When the reaction B-O + H2O → B-OH + H-O of one molecule with one B-O bond in borosilicate glass with a 4:15 molar ratio of boron to silicon (model composition Si$_{30}$B$_8$O$_{72}$) (at one 1.37 Å bond picked for a low transition state, with the attacked B bonded to 3 O, and the leaving O to 1 B and 1 Si at an angle of 124° to the bond, before the molecule comes) is calculated with r²SCAN+rVV10 (remark: the glass is a bond-switching model), the Bader atomic charge Q of the attacked boron centre is 2.43 e and the partial charge (Bader) on the leaving O is -1.62 e.

We ran r²SCAN+rVV10 on the reaction B-O + HCl → B-Cl + H-O of one molecule with one B-O bond in BPSG with an atomic ratio B:P:Si = 3:2:14 (modeled as Si$_{28}$B$_6$P$_4$O$_{75}$) (at one 1.37 Å bond picked for a low transition state, with the attacked B bonded to 3 O, and the leaving O to 1 B and 1 Si at an angle of 127° to the bond, in the product) (remark: the glass is a bond-switching model; the attacked bond doesn't fully break) and found that its Bader atomic charge Q of the attacked boron centre is 2.36 e, its partial charge (Bader) on the leaving O is -1.50 e, its Bader charge q of the Cl from the incoming molecule is -0.74 e and its atoms-in-molecules (AIM) net charge of the transferred hydrogen is 0.69 e.

When the reaction B-C + H2O → B-OH + H-C of one molecule with one B-C bond in a-SiBCN (8 at.% H, Si$_{28}$B$_{24}$N$_{54}$C$_8$H$_{10}$ supercell) (at one 1.55 Å bond picked as typical, with the attacked B bonded to 2 N and 1 C, and the leaving C to 2 B and 2 Si at angles of 99°, 111° and 118° to the bond, before the molecule comes) is calculated with r²SCAN+rVV10 (remark: the glass is a bond-switching model), the Bader atomic charge Q of the attacked boron centre is 2.18 e and the partial charge (Bader) on the leaving C is -2.74 e.